Relaxed structures from a DFT study of the Sb vacancy at the Sb core of the 30° Shockley partial in AlSb (F-43m)

They can include metastable forms and reference structures, such as a clean host or a free molecule. Learned potentials proposed many of the starting structures, and made any amorphous part.

The defect in the dipole's cell (Al288Sb287, charge -2, net moment 1 μB), relaxed in r2SCAN:
575
Lattice="23.3494 -21.4254 1.0394 22.1577 21.4254 -0.9375 0 0 17.4789" pbc="T T T"
Sb 13.609 10.22 -0.406
Al 16.146 11.111 -0.266
Al 31.301 11.205 -0.311
Sb 18.718 6.668 -0.221
Sb 26.314 6.678 -0.179
Al 21.247 7.555 -0.179
Al 28.827 7.582 -0.233
Sb 21.229 10.231 -0.19
Sb 28.803 10.258 -0.231
Al 23.756 11.125 -0.18
Sb 16.182 13.797 -0.235
Al 18.722 14.687 -0.153
Al 26.291 14.703 -0.163
Al 26.38 4.003 -0.123
Sb 23.769 13.799 -0.136
Sb 18.796 17.366 -0.057
Sb 26.336 17.369 -0.074
Al 16.532 0.43 0.045
Al 21.339 18.273 -0.027
Al 29.269 -3.123 0.246
Al 14.086 -3.149 0.262
Sb 34.464 -3.916 0.413
Al 34.444 -6.625 0.519
Al 11.647 -6.615 0.588
Sb 9.15 -7.561 0.675
Sb 11.59 -3.951 0.728
Al 6.696 -3.145 0.805
Al 37.026 -3.069 0.912
Sb 6.902 -0.484 1.009
Al 4.418 0.437 1.105
Sb 44.906 -0.471 1.176
Al 42.408 0.442 1.239
Sb 4.646 3.11 1.335
Sb 37.195 -0.406 1.371
Al 7.242 3.894 1.454
Sb 7.262 6.603 1.519
Al 37.576 4.093 1.619
Sb 37.613 6.758 1.66
Al 9.8 7.504 1.686
Al 12.079 -0.111 1.814
Sb 12.274 2.744 1.762
Sb 35.069 3.266 1.81
Sb 14.846 6.542 1.847
Al 32.583 7.646 1.809
Sb 32.566 10.307 1.84
Al 12.341 11.148 1.752
Al 14.811 3.811 1.917
Sb 30.093 6.691 1.94
Al 17.383 7.491 1.945
Sb 17.402 10.187 1.928
Al 30.155 4.013 2.002
Sb 22.528 6.672 2.011
Al 25.05 7.572 2.005
Sb 25.033 10.25 1.999
Al 19.938 11.096 1.99
Al 27.553 11.17 1.96
Sb 19.97 13.78 2.033
Sb 27.575 13.851 2.002
Sb 32.742 -0.453 2.116
Sb 20.064 3.106 2.052
Sb 27.651 3.109 2.064
Al 22.586 3.996 2.071
Al 22.502 14.683 2.056
Al 25.098 18.265 2.133
Sb 25.298 -0.464 2.208
Al 20.211 0.436 2.231
Al 27.808 0.434 2.173
Sb 22.565 17.361 2.151
Sb 17.709 -0.457 2.282
Sb 20.404 -18.302 2.399
Al 22.93 -17.403 2.363
Sb 22.996 -14.725 2.443
Al 22.987 -6.694 2.442
Sb 22.925 -4.021 2.364
Al 17.844 -3.128 2.39
Al 25.446 -3.136 2.371
Al 17.971 -13.801 2.508
Al 25.528 -13.84 2.454
Sb 25.55 -11.16 2.48
Sb 17.974 -11.131 2.533
Al 28.087 -10.283 2.529
Al 20.492 -10.249 2.482
Sb 20.467 -7.577 2.459
Sb 28.075 -7.6 2.495
Al 15.407 -6.664 2.547
Sb 15.338 -4 2.483
Sb 30.565 -4.02 2.473
Al 33.09 -3.08 2.528
Al 30.607 -6.701 2.574
Al 35.055 0.724 2.617
Sb 33.167 -11.214 2.68
Al 12.922 -10.222 2.682
Sb 12.899 -7.556 2.724
Sb 35.715 -7.573 2.735
Al 10.383 -2.312 2.796
Al 7.928 -6.6 2.865
Sb 8.042 -3.916 2.943
Al 38.263 -6.712 2.978
Sb 38.325 -4.029 3.071
Al 40.889 -3.149 3.174
Sb 3.106 -0.478 3.242
Al 8.513 -0.026 3.189
Al 0.615 0.443 3.3
Sb 41.152 -0.477 3.404
Al 38.656 0.402 3.508
Sb 8.548 2.809 3.584
Sb 38.799 3.107 3.753
Al 11.054 3.797 3.882
Sb 11.073 6.529 3.882
Al 36.359 7.64 3.864
Al 33.865 4.191 4.006
Sb 33.824 6.831 3.999
Al 13.591 7.497 4.002
Sb 13.605 10.205 3.956
Al 31.307 11.179 4.042
Sb 16.204 3.06 4.139
Sb 18.699 6.643 4.143
Al 28.83 7.583 4.129
Sb 28.8 10.256 4.131
Al 16.139 11.109 4.099
Sb 16.169 13.799 4.135
Sb 31.423 3.112 4.173
Al 18.739 3.964 4.208
Al 26.38 3.999 4.242
Sb 26.318 6.675 4.186
Al 21.231 7.539 4.184
Sb 21.221 10.217 4.174
Al 23.748 11.116 4.185
Sb 23.764 13.791 4.228
Al 18.71 14.686 4.219
Al 26.287 14.693 4.199
Sb 13.686 -0.48 4.321
Al 31.519 0.413 4.323
Sb 23.869 3.104 4.263
Sb 18.772 17.366 4.323
Sb 26.335 17.362 4.295
Al 21.313 18.271 4.347
Sb 21.527 -0.461 4.399
Sb 29.019 -0.464 4.402
Al 16.249 0.388 4.381
Al 24.029 0.432 4.384
Sb 24.175 -18.302 4.542
Al 21.647 -3.132 4.538
Al 19.147 -17.402 4.6
Al 26.721 -17.412 4.553
Sb 26.789 -14.731 4.639
Al 21.733 -13.83 4.634
Sb 24.258 -7.589 4.635
Al 19.201 -6.689 4.646
Sb 19.138 -4.021 4.568
Sb 26.73 -4.033 4.579
Al 29.254 -3.129 4.622
Sb 19.212 -14.722 4.675
Al 29.339 -13.866 4.708
Sb 21.75 -11.152 4.663
Sb 29.365 -11.174 4.725
Al 24.276 -10.266 4.66
Al 16.714 -10.24 4.727
Sb 16.689 -7.576 4.708
Al 26.789 -6.71 4.663
Al 14.05 -3.091 4.675
Sb 14.201 -11.127 4.828
Al 31.904 -10.277 4.838
Sb 31.917 -7.576 4.783
Sb 34.483 -3.915 4.777
Sb 11.501 -3.844 4.834
Al 11.585 -6.557 4.857
Al 34.451 -6.625 4.884
Sb 9.127 -7.579 5.021
Al 6.701 -3.163 5.151
Al 35.114 0.723 5.233
Al 37.067 -3.102 5.26
Sb 6.901 -0.493 5.321
Al 4.41 0.44 5.411
Sb 44.832 -0.47 5.565
Al 42.333 0.442 5.643
Sb 37.428 -0.472 5.719
Sb 4.645 3.11 5.686
Al 7.242 3.897 5.706
Sb 7.26 6.606 5.836
Al 37.601 4.095 5.957
Sb 37.62 6.759 6.027
Al 9.801 7.491 6.028
Sb 35.112 3.242 6.134
Al 12.34 11.145 6.114
Sb 12.385 3.002 6.18
Sb 14.887 6.633 6.223
Al 32.576 7.65 6.209
Sb 32.56 10.308 6.217
Al 14.918 3.942 6.3
Al 30.145 4.015 6.339
Sb 30.086 6.692 6.307
Al 17.422 7.534 6.315
Sb 17.42 10.218 6.294
Al 27.527 11.114 6.33
Sb 20.058 3.098 6.409
Sb 27.642 3.107 6.432
Al 22.581 3.984 6.434
Sb 22.517 6.659 6.375
Al 25.039 7.549 6.369
Sb 25.008 10.222 6.366
Al 19.954 11.11 6.357
Sb 19.979 13.789 6.398
Sb 27.516 13.78 6.375
Al 22.508 14.688 6.42
Sb 17.702 -0.467 6.526
Sb 32.958 -0.393 6.468
Al 20.209 0.427 6.54
Sb 22.564 17.364 6.513
Al 25.091 18.277 6.491
Sb 25.27 -0.469 6.596
Al 27.768 0.433 6.573
Al 22.914 -17.4 6.734
Sb 22.922 -4.024 6.737
Al 17.857 -3.131 6.74
Al 25.442 -3.14 6.743
Al 12.654 0.355 6.673
Sb 20.385 -18.302 6.773
Sb 22.988 -14.722 6.813
Al 25.521 -13.832 6.82
Sb 25.549 -11.152 6.848
Sb 20.466 -7.579 6.834
Al 22.986 -6.697 6.814
Sb 15.362 -4.04 6.811
Sb 30.59 -3.998 6.836
Al 17.976 -13.799 6.873
Sb 17.973 -11.13 6.904
Al 20.492 -10.251 6.853
Al 28.087 -10.273 6.895
Sb 28.084 -7.588 6.862
Al 15.412 -6.701 6.894
Al 30.619 -6.684 6.939
Al 33.121 -3.046 6.884
Sb 33.168 -11.223 7.039
Al 12.919 -10.234 7.005
Sb 12.891 -7.567 6.981
Sb 35.71 -7.575 7.105
Al 7.87 -6.753 7.239
Al 10.385 -3.274 7.203
Sb 7.866 -4.104 7.331
Al 38.256 -6.71 7.357
Sb 38.305 -4.024 7.468
Al 40.866 -3.139 7.557
Sb 3.102 -0.464 7.569
Al 0.615 0.448 7.639
Al 7.977 0.45 7.593
Sb 10.362 -0.663 7.807
Sb 41.057 -0.459 7.826
Al 38.553 0.48 7.967
Sb 8.461 3.083 7.968
Sb 38.778 3.159 8.14
Al 36.354 7.644 8.229
Al 11.06 3.89 8.291
Al 33.864 4.069 8.349
Sb 11.063 6.597 8.267
Sb 13.609 10.232 8.328
Sb 33.848 6.742 8.357
Al 13.599 7.532 8.38
Al 31.292 11.15 8.42
Sb 16.267 3.096 8.516
Sb 31.388 3.138 8.532
Sb 18.724 6.67 8.515
Al 28.82 7.558 8.503
Sb 21.227 10.229 8.546
Sb 28.788 10.228 8.505
Al 16.15 11.118 8.469
Sb 16.182 13.802 8.502
Al 31.605 0.472 8.613
Sb 23.862 3.098 8.633
Al 18.787 3.995 8.581
Al 26.375 3.992 8.613
Sb 26.305 6.665 8.557
Al 21.251 7.553 8.556
Al 23.752 11.118 8.557
Sb 23.756 13.793 8.601
Al 18.722 14.69 8.585
Al 26.276 14.687 8.573
Sb 29.097 -0.454 8.738
Al 16.554 0.433 8.743
Sb 18.789 17.369 8.683
Sb 26.301 17.36 8.663
Al 21.33 18.275 8.716
Sb 14.099 -0.505 8.786
Sb 21.474 -0.461 8.761
Al 23.986 0.424 8.758
Sb 24.176 -18.298 8.903
Al 26.72 -17.403 8.909
Sb 19.127 -4.019 8.936
Sb 26.74 -4.024 8.946
Al 21.638 -3.131 8.907
Al 19.144 -17.394 8.978
Sb 19.208 -14.715 9.048
Sb 26.788 -14.725 9
Al 21.731 -13.827 9.007
Sb 21.752 -11.149 9.035
Al 24.278 -10.263 9.03
Sb 24.265 -7.586 9.005
Al 19.188 -6.691 9.014
Al 26.794 -6.702 9.031
Al 14.14 -3.178 9.019
Al 29.269 -3.124 8.984
Al 29.343 -13.877 9.053
Sb 29.366 -11.182 9.084
Al 16.703 -10.25 9.098
Sb 16.673 -7.583 9.08
Sb 31.914 -7.579 9.149
Sb 14.175 -11.108 9.194
Al 31.904 -10.281 9.198
Sb 34.465 -3.916 9.151
Al 11.685 -6.848 9.252
Al 34.445 -6.625 9.254
Sb 11.705 -4.225 9.272
Sb 9.137 -7.626 9.398
Al 6.653 -3.159 9.53
Al 37.027 -3.067 9.65
Sb 6.697 -0.47 9.724
Al 4.251 0.472 9.812
Sb 44.888 -0.469 9.928
Al 42.394 0.443 9.984
Sb 37.199 -0.404 10.113
Sb 4.611 3.133 10.066
Al 7.186 3.994 10.14
Sb 7.24 6.677 10.232
Al 37.573 4.101 10.362
Sb 37.606 6.769 10.406
Al 9.794 7.532 10.419
Sb 12.441 3.067 10.534
Al 12.345 11.161 10.489
Sb 35.068 3.269 10.553
Sb 14.91 6.671 10.591
Al 32.582 7.631 10.551
Sb 32.566 10.289 10.582
Sb 10.439 -0.66 10.735
Al 14.968 3.99 10.667
Al 30.152 4.006 10.742
Sb 22.525 6.667 10.749
Sb 30.09 6.683 10.681
Al 17.444 7.559 10.687
Al 25.045 7.556 10.744
Sb 17.43 10.239 10.668
Sb 25.015 10.229 10.738
Al 19.963 11.124 10.73
Al 27.533 11.121 10.699
Sb 27.528 13.79 10.739
Sb 20.074 3.107 10.789
Sb 27.646 3.105 10.803
Al 22.593 3.992 10.809
Sb 19.981 13.802 10.774
Al 22.511 14.695 10.798
Sb 25.292 -0.466 10.944
Sb 32.743 -0.452 10.856
Al 12.837 0.436 10.913
Al 27.803 0.43 10.911
Sb 22.566 17.371 10.894
Al 25.094 18.278 10.878
Sb 17.742 -0.459 10.986
Al 20.24 0.436 10.953
Sb 20.397 -18.3 11.138
Al 22.92 -17.397 11.1
Sb 22.924 -4.022 11.103
Al 17.877 -3.13 11.127
Al 25.446 -3.138 11.11
Sb 22.992 -14.721 11.182
Al 17.969 -13.803 11.249
Al 25.524 -13.834 11.19
Sb 25.548 -11.156 11.218
Al 20.49 -10.252 11.223
Sb 20.464 -7.579 11.199
Sb 28.076 -7.598 11.23
Al 22.986 -6.696 11.181
Sb 15.381 -4.039 11.218
Sb 30.565 -4.02 11.211
Sb 17.97 -11.134 11.273
Al 28.086 -10.28 11.258
Al 15.42 -6.707 11.281
Al 30.609 -6.701 11.31
Al 33.091 -3.08 11.267
Sb 33.167 -11.192 11.415
Al 12.932 -10.264 11.427
Al 10.412 -3.265 11.392
Al 35.057 0.726 11.359
Sb 12.915 -7.607 11.469
Sb 35.717 -7.563 11.474
Al 7.884 -6.745 11.599
Al 38.267 -6.706 11.717
Sb 7.896 -4.086 11.666
Sb 38.326 -4.024 11.811
Al 8.173 0.445 11.782
Al 40.891 -3.145 11.918
Sb 3.084 -0.466 12.009
Al 0.594 0.449 12.057
Sb 41.155 -0.474 12.157
Al 38.657 0.405 12.254
Sb 8.509 3.078 12.309
Sb 38.798 3.111 12.494
Sb 11.076 6.61 12.632
Al 36.355 7.651 12.619
Al 11.095 3.904 12.665
Al 33.864 4.192 12.75
Sb 33.822 6.833 12.746
Sb 13.613 10.241 12.7
Al 13.61 7.543 12.754
Al 16.152 11.131 12.843
Al 31.311 11.163 12.788
Sb 16.261 3.109 12.893
Sb 31.422 3.112 12.916
Sb 18.726 6.672 12.888
Sb 26.317 6.673 12.928
Al 21.254 7.557 12.928
Al 28.83 7.578 12.872
Sb 21.234 10.234 12.917
Sb 28.8 10.249 12.875
Al 23.76 11.128 12.929
Sb 16.177 13.817 12.878
Al 26.301 14.703 12.944
Sb 23.869 3.104 13.007
Al 18.789 3.995 12.957
Al 26.379 3.998 12.984
Sb 23.776 13.804 12.97
Al 18.719 14.697 12.963
Sb 26.36 17.378 13.028
Sb 21.528 -0.459 13.14
Sb 29.016 -0.465 13.142
Al 16.436 0.442 13.14
Al 24.031 0.431 13.124
Al 31.516 0.413 13.064
Sb 18.78 17.375 13.066
Al 21.322 18.278 13.095
Sb 13.934 -0.475 13.185
Sb 24.163 -18.296 13.28
Al 19.147 -17.4 13.344
Al 26.704 -17.398 13.297
Sb 19.144 -4.022 13.316
Sb 26.73 -4.035 13.32
Al 21.653 -3.131 13.28
Sb 19.212 -14.72 13.418
Sb 26.783 -14.719 13.38
Al 21.734 -13.829 13.378
Al 29.325 -13.837 13.447
Sb 21.75 -11.151 13.405
Al 24.278 -10.267 13.402
Sb 24.258 -7.589 13.377
Al 19.201 -6.692 13.388
Al 26.79 -6.714 13.405
Al 14.1 -3.143 13.388
Al 29.254 -3.13 13.361
Sb 29.361 -11.152 13.463
Al 16.713 -10.249 13.472
Sb 16.69 -7.586 13.457
Sb 31.918 -7.569 13.522
Sb 34.484 -3.913 13.517
Sb 14.192 -11.112 13.603
Al 31.905 -10.268 13.579
Al 11.631 -6.645 13.642
Al 34.453 -6.622 13.625
Sb 11.587 -3.958 13.677
Sb 9.141 -7.599 13.77
Al 6.734 -3.149 13.906
Al 37.067 -3.101 14.001
Sb 7.001 -0.473 14.029
Al 35.113 0.724 13.975
Al 4.477 0.438 14.142
Sb 44.849 -0.466 14.334
Al 42.345 0.443 14.397
Sb 4.64 3.117 14.419
Sb 37.425 -0.472 14.461
Al 7.197 3.988 14.488
Sb 7.251 6.672 14.588
Al 37.601 4.096 14.7
Sb 37.621 6.76 14.773
Al 9.802 7.523 14.793
Sb 12.413 3.056 14.917
Sb 35.112 3.242 14.876
Al 12.344 11.156 14.864
Al 14.94 3.975 15.044
Sb 14.903 6.662 14.967
Al 32.577 7.661 14.958
Sb 17.43 10.235 15.036
Sb 32.562 10.321 14.975
Al 30.145 4.02 15.082
Sb 22.526 6.67 15.121
Sb 30.088 6.699 15.053
Al 17.436 7.554 15.057
Al 25.048 7.562 15.113
Sb 25.021 10.236 15.109
Al 19.964 11.122 15.099
Al 27.541 11.137 15.072
Sb 19.99 13.8 15.14
Sb 27.545 13.808 15.117
Sb 32.956 -0.393 15.207
Sb 20.07 3.107 15.166
Sb 27.642 3.11 15.175
Al 22.59 3.994 15.182
Al 22.522 14.698 15.164
Al 25.125 18.287 15.236
Sb 17.744 -0.461 15.321
Sb 25.267 -0.467 15.34
Al 20.242 0.435 15.302
Al 27.766 0.434 15.314
Sb 22.59 17.375 15.253
Al 12.692 0.41 15.379
Sb 20.389 -18.3 15.516
Al 22.919 -17.401 15.483
Sb 22.922 -4.022 15.482
Al 17.86 -3.131 15.488
Al 25.442 -3.139 15.485
Sb 22.992 -14.722 15.557
Al 17.977 -13.797 15.618
Al 25.525 -13.833 15.571
Sb 25.552 -11.153 15.592
Al 28.091 -10.277 15.648
Al 20.493 -10.249 15.596
Sb 20.465 -7.577 15.577
Sb 28.085 -7.592 15.607
Al 15.414 -6.7 15.64
Al 22.986 -6.695 15.556
Sb 15.366 -4.043 15.567
Sb 30.589 -3.997 15.577
Al 33.12 -3.046 15.625
Sb 17.974 -11.128 15.651
Al 30.619 -6.684 15.682
Sb 33.169 -11.199 15.788
Al 12.913 -10.195 15.791
Sb 35.713 -7.567 15.849
Sb 12.882 -7.518 15.827
Al 7.9 -6.705 15.979
Al 10.434 -3.1 15.997
Al 38.259 -6.705 16.101
Sb 7.933 -4.051 16.071
Sb 38.308 -4.021 16.21
Al 40.87 -3.139 16.299
Sb 3.201 -0.46 16.331
Al 8.15 0.443 16.317
Al 0.687 0.441 16.39
Sb 10.555 -0.518 16.616
Sb 41.058 -0.46 16.569
Al 38.553 0.478 16.708
Sb 8.453 3.097 16.68
Sb 38.783 3.155 16.878
Sb 11.063 6.579 17.008
Al 36.355 7.648 16.974
Al 11.044 3.861 17.055
Al 33.864 4.072 17.09
Sb 33.849 6.745 17.1
Al 13.59 7.516 17.13
Sb 16.249 3.086 17.263
Sb 31.389 3.139 17.273
Al 18.768 3.994 17.33
Al 31.604 0.474 17.352
Sb 23.867 3.104 17.379
Sb 14.084 -0.493 17.514
Sb 21.479 -0.456 17.526
Sb 29.096 -0.454 17.478
Al 23.99 0.429 17.508
Sb 24.193 -18.302 17.647
Al 19.147 -17.395 17.72
Al 26.739 -17.417 17.666
Sb 26.797 -14.736 17.748
Al 21.734 -13.827 17.749
Sb 24.266 -7.586 17.746
Sb 19.123 -4.014 17.687
Sb 26.741 -4.024 17.687
Al 21.635 -3.128 17.652
Sb 19.212 -14.716 17.789
Al 29.351 -13.889 17.836
Sb 29.369 -11.19 17.842
Sb 21.755 -11.15 17.775
Al 24.281 -10.263 17.773
Al 16.703 -10.237 17.844
Sb 16.67 -7.569 17.833
Al 19.186 -6.686 17.758
Al 26.795 -6.702 17.773
Sb 31.913 -7.578 17.894
Sb 14.179 -11.103 17.951
Al 31.903 -10.279 17.951
